Computed values

We ran transition-state theory on optB88-vdW//r2SCAN+rVV10 on the reaction C2H3O2* + H2O → AcOH + OH* at a full inhibitor layer of acetic acid (bound by AcOH + OH* → C2H3O2* + H2O; 5.6 per nm²) on Cu2O(100) with 5.6 bridging OH/nm² (model of native copper oxide) (surface cell area 1.43 nm², p = 10 Pa) (remark: r2SCAN+rVV10 missed its lab check on layers' densities and losses; the reference surface relaxed to a lower form) and found that its Arrhenius-form activation energy for release of the gaseous product from the surface at 250 °C is 0.76 eV and its decadic logarithm of the rate constant for release of the gaseous product from the surface in s⁻¹ at 250 °C is 10.5.
We ran r²SCAN on one Bi interstitial in carbon-doped oxide (SiCOH) with one in four bridges being CH2 (charge state +1, EF at midgap, averaged over the lowest-energy site of each cell) (remark: not checked against measurements; the glass is a bond-switching model) and found that its incorporation energy with respect to bulk Bi is 3.07 eV and its solution energy relative to a free Bi atom is 0.79 eV.
When a vacancy on the oxygen sublattice next to a vacancy on the oxygen sublattice in beta-Ga2O3 (C2/m, monoclinic) (charge 0, on the O site with 3 Ga at 1.84 to 1.94 Å, atom: Ga with 5 O at 1.89 to 2.03 Å, 2.1 Å from the defect) is calculated with r²SCAN (remark: the vacancy's electrons may be shared out unevenly), the Ga Bader charge q (ground state) is 1.88 e and the change in Ga Bader charge relative to the perfect crystal is -0.12 e.
We ran r2SCAN-D4//ωB97X-D3(BJ) on gaseous ZnH(SMe) (name: hydrido(methanethiolato)zinc) (remark: not checked against measurements) and found that its ionization energy without geometry relaxation is 8.82 eV, its adiabatic ionization energy is 8.68 eV, its AEA is 0.25 eV and its vertical photodetachment energy of the anion is 1.12 eV.
We ran PBEsol ΔSCF on r2SCAN+rVV10 geometries on a surface Hf atom (bonded to 6 O, and to Cl of the adsorbate; 1.7 Å below the adsorbate-free surface's top heavy atom; one of 2 alike) beside the adsorbed product of the step O-H* + HfCl4 → O-HfCl3* + HCl on hydroxylated monoclinic HfO2(-111), with 2.3 terminal OH and 2.3 bridging OH per nm² (coverage 0.76 per nm²) (remark: its lab check passed, but had no case like this; its calibration, in a metal, may not carry over; the product may have lower forms; less sure for a transition metal in a compound) and found that its EB(Hf 4f7/2) (adsorbate-free surface E_vac = 0, calibrated to one experimental line) is 21.09 eV.
When 3C-SiC:In (F-43m, [In] = 1.8×10²¹ cm⁻³, 3.7% of C sites) (periodic neutral impurities, r2SCAN lattice of the undoped host, spin-orbit coupling neglected) is calculated with LAK on r2SCAN geometries (remark: not checked against measurements), the calculated mean energy of the lowest minority-spin impurity band in the gap (above the valence band edge) is 1.58 eV, the calculated bottom of the lowest minority-spin impurity band in the gap (above the valence band edge) is 1.17 eV, the calculated top of the lowest minority-spin impurity band in the gap (above the valence band edge) is 2.59 eV, the occupancy of the lowest minority-spin impurity band in the band gap is 94 %, the share on In of the lowest minority-spin impurity band in the gap is 34 % and the projection of the lowest minority-spin in-gap impurity band onto the atoms adjacent to In is 30 %.
We ran harmonic transition-state theory on optB88-vdW//rev-vdW-DF2 on the reaction C2* → 2 C* on Cu(111) (remark: the same calculation in rev-vdW-DF2 missed its lab check on barriers; only an estimate, as no saddle converged) and found that its log10(kf/s⁻¹) at 200 °C is -20.9, its log10(kf/s⁻¹) at 300 °C is -15.0 and its log10(kf/s⁻¹) at 400 °C is -10.8.
We ran ωB97M-V//ωB97X-D3(BJ) on the gas-phase dissociative ionization e⁻ + SiCl2(OSiH3) → SiCl2⁺ + SiH3O + 2 e⁻ (remark: not checked against measurements) and found that its thermodynamic energy threshold E_thr at 0 K is 13.23 eV.
We ran r2SCAN+rVV10//rev-vdW-DF2 on CHCHC on O/Rh(111) at an O precoverage of 7.9 atoms/nm² (in-plane cell area 1.01 nm²) (remark: the same calculation in rev-vdW-DF2 missed its lab check on clean surfaces; the layer rearranges into a higher form than its reference, and a lower one may exist; the search may have missed a lower arrangement of the layer; the slab's lower magnetic state isn't used) and found that its formation energy relative to CH4(g) and H2(g) is 5.01 eV and its change in adsorption energy relative to the clean surface (positive = weaker binding) is 1.68 eV.
We ran DD-RSH-CAM on arsenic substituting for oxygen in tetragonal perovskite BaTiO3 (at the 1b Wyckoff position with 2 Ti nearest neighbours, average distance 2.05 Å) (remark: the perfect host is probably unstable at 0 K; a further charge may be stable; this method missed its lab check) and found that its upper limit of the stable charge-state range is 5 e and its lowest stable charge state is -1 e.
When an O atom (bonded to 2 In and 2 Zn; 3.32 Å from the defect) at an O vacancy holding one H (charge -1; as H on metal; the missing O was bonded to 1 In, 1 Ga and 1 Zn; nearest metals Ga at 1.4 Å, In at 1.8 Å, Zn at 2.2 Å, In at 3.2 Å and Zn at 3.3 Å) in amorphous In-Ga-Zn oxide (In:Ga:Zn = 4:2:3) is calculated with r²SCAN (remark: such values missed their lab check; a learned potential made the glass; it may ionize in a larger cell; metals trap two of the electrons, and in HSE06 such forms are almost never as stable as charge +1), the C_Q (e²qQ/h) of ¹⁷O is 2.22 MHz and the ηQ is 0.28.
We ran r2SCAN+rVV10 on the band of the umbrella of NH3 bonded to Al (3 modes per cell) on AlN(0001) with NH3 on one quarter of the topmost Al atoms and NH2 on all the others (in-plane cell area of 1.0 nm²) (remark: not checked against measurements; the slab has an unscreened polarization field) and found that its out-of-plane IR intensity per cell is 110 km/mol.
We ran scalar-relativistic LDA on a single gas-phase pair of neutral Cr and Pt atoms (lowest-energy spin-unrestricted solution found) (remark: unlike r2SCAN's) and found that its excess of α over β electrons at an interatomic distance of 1.2 Å is 2.
We ran r2SCAN+rVV10 on wurtzite-type AlN with indium substituted on 16.7% and gadolinium on 16.7% of the cation sites (fully relaxed Al32In8Gd8N48 supercell, one special quasi-random structure) and found that its mean qB(Al) is 2.49 e, its mean qB(In) is 1.51 e, its mean qB(Gd) is 1.87 e and its mean qB(N) is -2.22 e.
We ran B2GP-PLYP-D3(BJ)//ωB97X-D3(BJ) on the gas-phase dissociative electron attachment e⁻ + TiCl(NH3) → TiCl⁻ + NH3 (remark: not checked against measurements; a ground state's spin is unsure) and found that its thermodynamic energy threshold E_thr at 0 K is -0.04 eV.
We ran r2SCAN+rVV10 on a surface Si atom (bonded to O, Si and Ge, and to O of the adsorbate; 1.5 Å below the adsorbate-free surface's top heavy atom) beside reacted CO2 (inserted into a surface Ge-Si bond) on Si0.5Ge0.5(100) with all dimers as OH–Si–Ge–H, alternating in orientation along the row (coverage 0.82 × 10¹⁴ cm⁻²) (remark: one random arrangement of the alloy; other products may be lower) and found that its Si-O bond distance is 1.64 Å, its Si-Si bond distance is 2.35 Å, its Si-Ge bond distance is 2.39 Å and its Si(surface)-O(adsorbate) bond distance is 1.68 Å.
We ran r2SCAN-D4/SMD//B3LYP-D4 on the aqueous cleavage of the Ge-O bond of GeF3-OSiH3 (a cluster model of SiGe's oxide) by H2O2 (keeping its O-O bond) (extra explicit waters: 3, etchant: 1 M, mechanism: associative) (remark: this method missed its lab check; no saddle was found, so a constrained structure stands in for it) and found that its ΔG‡(TS1) vs. separated reactants (Ge–O formation + H transfer, 25 °C) is 32.9 kJ/mol.
When a Zn atom (bonded to 4 O; 3.64 Å from the defect) at an O vacancy (charge +2; the missing O was bonded to 2 Ga and 1 Zn; nearest metals Zn at 2.6 Å, Ga at 3.0 Å, Zn at 3.1 Å, Ga at 3.1 Å and In at 3.1 Å) in amorphous mixed oxide of indium, gallium and zinc in the atomic proportions 1:1:4 is calculated with r²SCAN (remark: not checked against measurements; a learned potential made the glass; includes a lasting rearrangement of the glass; without the cell's charged background, about 0.2 eV higher per unit of positive charge; with the core hole its sign may differ), the Zn 1s BE shift (initial state only) vs. mean Zn BE of the defect-free film is -0.31 eV and the initial-state Zn 1s core-level shift (CLS) from the same atom's binding energy in the pristine structure is -0.13 eV.
We ran r2SCAN-D4//PBE0-D3(BJ) on the gas-phase reaction Mo(CO)5(OH2) → Mo(CO)4(OH2) + CO (remark: this method missed its lab check) and found that its BDE at 298 K is 152.6 kJ/mol.
We ran HSE06 on V_O near the m-HfO2(001)/a-SiO2 interface (2-coordinated site (all Si) in amorphous SiO2, 1.9 Å away from interface 2) (remark: one site in one model) and found that its total spin moment in charge state +1 is 1 Bohr magnetons, its d_min(Si–Si) across the vacancy, q = +1 is 2.79 Å and its Hirshfeld spin moment of the Si atom carrying the most spin, charge state +1 is 0.34 Bohr magnetons.
We ran LAK on r2SCAN geometries on an O atom (bonded to 3 In and 1 Zn; 2.59 Å from the defect) at interstitial H (charge -1; as H on metal; nearest metals In at 1.8 Å, Ga at 2.8 Å, In at 3.1 Å, In at 3.1 Å and Zn at 3.2 Å) in amorphous InGaZnO4 of low density (4.75 g/cm³) (remark: such values missed their lab check; a learned potential made the glass; usually not the lowest form at this charge) and found that its C_Q (e²qQ/h) of ¹⁷O is 3.51 MHz.
We ran rev-vdW-DF2 on the CH3O adsorbate layer on the Si termination of HfSi(210) (axis convention b < c < a) (in-plane cell area 1.07 nm²) (remark: not checked against measurements; the surface itself rearranges; lies above a mixture of thinner and denser layers in rev-vdW-DF2; may be far too high, as forms that rebuild the surface were set aside) and found that its integral formation energy per adsorbate at 13.1 nm⁻² coverage, vs. CH4(g), H2O(g) and H2(g) is 0.78 eV.
We ran ωB97M-V/SMD//B3LYP-D4 with 12 explicit outer waters on the aqueous deprotonation step [CrO3(OH)]⁻ → [CrO4]²⁻ + H⁺ (remark: this method missed its lab check; the method's mean absolute error on like measurements is 1.6 log units) and found that its pK_a at 25 °C is 5.1 and its ΔrG° at 25 °C is 29.0 kJ/mol.
We ran r2SCAN with a full core hole on an O atom (neighbours In at 2.17 Å (which has 6 O), In at 2.23 Å (5 O), In at 2.23 Å (5 O), In at 2.27 Å (6 O)) in amorphous In-Ga-Zn oxide (In:Ga:Zn = 10:1:1) (defect-free, quenched sample 4, 1 eV broadening, energy scale calibrated to ZnO's measured peak) (remark: such values missed their lab check; a learned potential made the glass) and found that its O K-edge absorption onset at a cross section of 0.25 Mb is 531.00 eV, its normalized first moment of the O K-edge XAS spectrum over 528–548 eV is 538.27 eV, its oxygen K-edge absorption peak energy (1st of 2 peaks) is 532.6 eV and its hν at the 2nd of 2 O K-edge absorption maxima is 538.2 eV.